Calculated properties

With r²SCAN, we obtain for a (211)-oriented fluorite-type PtAl₂ surface a work function of 4.21 eV.

With r²SCAN, we obtain for the (11-20) surface of MoMn4Ru3 in P-6m2 a work function of 4.04 eV.

With r²SCAN, we obtain for the (001) surface of Mn2Ir in I4/mmm a work function of 3.88 eV.

Calculations on a (105)-oriented Ni₂Pd₃ surface in No. 129 with r²SCAN yield a work function of 4.83 eV.

With r²SCAN, we obtain for a (011̄4)-oriented Hf₂TaC₂N surface in No. 164 a work function of 2.87 eV.

With r²SCAN, we obtain for a (101̄1)-oriented Mn₃Pd surface in No. 166 a work function of 4.10 eV.

With r²SCAN, we obtain for a (101)-oriented Co2Si-type Fe₂P surface a work function of 4.46 eV.

With GGA-PBEsol, we obtain for the (110) surface of MnGe in P213 a work function of 4.78 eV.

Calculations on the (110) surface of MnCo2As in Fm-3m with r²SCAN yield a work function of 4.44 eV.

Experimentally, Fe (Im-3m) has a work function of 4.5 eV (approximate value). With r²SCAN, we obtain for a (211)-oriented surface of ferrite (Fe) a work function of 4.03 eV.

Calculations on a (213̄1)-oriented NiAs-type RhBi surface with r²SCAN yield a work function of 4.35 eV.

With r²SCAN, we obtain for a (100)-oriented CaFe₈As₂₄ surface in No. 200 a work function of 4.93 eV.